| crystal | space group | case | method | remark | result |
|---|---|---|---|---|---|
| two-Si-backed N dangling-bond trap near the Si₃N₄-on-Si(001) interface | - | 1.6 Å into the amorphous Si3N4 from interface 1, total charge +1, reaction: N-H → bare N + H in a nearby bond | HSE06 + transition-state theory with a kT/h prefactor | one path at one site in one model; the bonds that change differ from those named; a carrier stays in the bands, so the reacting atoms have another charge; not checked against measurements | log10 of the forward rate constant (s⁻¹) from the ZPE-corrected barrier at 125 °C -15.4; log10 of the forward rate constant (s⁻¹) from the ZPE-corrected barrier at 400 °C -3.6 |
| galena (PbS) | Fm3̄m, no. 225 | Sn_{S} | r2SCAN+rVV10 | - | Bader charge on Sn for defect charge state q = +4 0.88 e; Bader charge on Sn for defect charge state q = -1 -0.51 e; Bader charge on Sn for defect charge state q = -2 -0.65 e |
| inward diffusion of Si at the N-terminated ε-TaN(101̄1) surface | - | θ = 1.2 Si atoms nm⁻², penetration from the preferred surface site to the preferred site 2.15–4.3 Å deep | RPBE + harmonic transition-state theory on rescaled rev-vdW-DF2 geometries and vibrations | not checked against measurements; the saddle leads to a state with a displaced host atom | log₁₀ rate constant (s⁻¹) at 200 °C -74.3; log₁₀ rate constant (s⁻¹) at 300 °C -59.3; log₁₀ rate constant (s⁻¹) at 400 °C -48.6 |
| the reaction N2O* → NO* + N* on Mo(110) precovered with 4.5 N(CH3)2 per nm² | - | 1.12 nm² cell | optB88-vdW//rev-vdW-DF2 | the same calculation in rev-vdW-DF2 missed its lab check on clean surfaces' barriers; an adsorbed state may be short-lived; it may split as it lands; the layer rearranges into a higher form than its reference, and a lower one may exist; no saddle, as the path falls straight to the products | peak energy of the proposed reaction pathway with respect to the adsorbed reactant 0.14 eV |
| reduced-density amorphous InGaZnO₄ (ρ = 4.75 g cm⁻³) | - | O atom (bonded to 1 In, 1 Ga and 1 Zn; 2.84 Å from the defect) at an O vacancy (charge +2; the missing O was bonded to 2 Ga and 2 Zn; nearest metals Ga at 1.7 Å, Zn at 2.1 Å, Ga at 2.5 Å, Zn at 2.7 Å and Ga at 3.1 Å) | HSE06 on r2SCAN geometries | such values missed their lab check; a learned potential made the glass; includes a lasting rearrangement of the glass | ¹⁷O NMR quadrupolar coupling parameter C_Q 4.08 MHz |
| 4H-SiC | - | Ti_{Si}-Cl_{C} complex, 4H polytype, charge -1, spin 1, on the quasi-cubic site of C and the quasi-cubic site of Si, about Cs symmetry, nucleus: Cl with 2 Si at 2.22 Å and 1 Ti at 2.37 Å, part of the defect, 2.37 Å from the atom with the most spin | DD-PBE0 on HSE06 geometries | the isotropic part lacks core polarization | Fermi contact term for ³⁵Cl -1.50 MHz; b(³⁵Cl) (with A∥ = a + 2b) 0.44 MHz |
| α-quartz SiO₂ | P3₂21, no. 154 | Hᵢ-S_{O} complex, net magnetization 1 μB (q = 0), 0 μB (q = -1), metastable geometry for q = 0 | HSE06 | one charge is never the lowest (negative U) | mass-weighted structural difference ΔQ = (Σ mi ΔR_i²)^½ between charge states 0 and -1 5.76 amu^½ Å; largest atom displacement on changing charge state, 0/-1 0.58 angstrom |
| wurtzite AlN | P63mc | B on Al's site next to a vacancy of N, charge +2, spin 1/2, about Cs symmetry, nucleus: N with 4 Al at 1.84 to 1.91 Å, 1.84 Å from the atom with the most spin, mean of 2 alike | PBEsol on HSE06 geometries | - | a_iso(¹⁴N) 5.73 MHz; ¹⁴N dipolar HFCC A_dip (A∥ = A_iso + 2A_dip) 1.54 MHz; e²Qq/h (¹⁴N) 0.35 MHz; spin density integrated over the atom's Voronoi cell 0.032 electrons |
| bare rutile TiO₂(110) | - | ordered monolayer of the alcohol C18H38O (R-OH → RO* + H*, R = octadecyl, H* on a surface anion), coverage 2.61 molecules nm⁻², 1 per surface cell | rev-vdW-DF2 | this kind of calculation missed its lab check; sensitive to the slab's thickness; such changes were mostly too negative | Φ_coated − Φ_uncoated (step in E_vac at zero band bending) -1.30 eV |
| gas-phase dissociative ionization e⁻ + AlMe2(NC4H8) → AlMe(NC4H8)⁺ + CH3 + 2 e⁻ | - | ligand: pyrrolidino | ωB97M-V//ωB97X-D3(BJ) | not checked against measurements | thermodynamic threshold (T = 0 K) 9.69 eV |
| amorphous indium gallium zinc oxide with an atomic ratio of In:Ga:Zn = 5:1:6 | - | Zn atom (bonded to 4 O; 2.35 Å from the defect) at interstitial H (charge -1; as a hydroxyl; nearest metals Zn at 2.3 Å, Zn at 2.4 Å, Zn at 2.5 Å, In at 2.9 Å and Zn at 2.9 Å) | r2SCAN | such values missed their lab check; a learned potential made the glass; it may ionize in a larger cell; metals trap two of the electrons, and in HSE06 such forms are almost never as stable as charge +1; includes a lasting rearrangement of the glass | ⁶⁷Zn quadrupole coupling constant (C_Q) 29.1 MHz; electric field gradient asymmetry parameter 0.61 |
| beta-Ga₂O₃ | C2/m, no. 12 | V_{O}-Li_{Ga} complex, with the Ga site 4-coordinated by O (⟨d⟩ = 1.84 Å) and the O site 3-coordinated by Ga (⟨d⟩ = 1.91 Å), net spin moment 1 μ_B at q = +1, 0 μ_B at q = 0 | HSE06 | - | (0/+1) thermodynamic transition level above the valence band edge 0.97 eV; (0/+1) thermodynamic transition level below the conduction band edge 3.23 eV |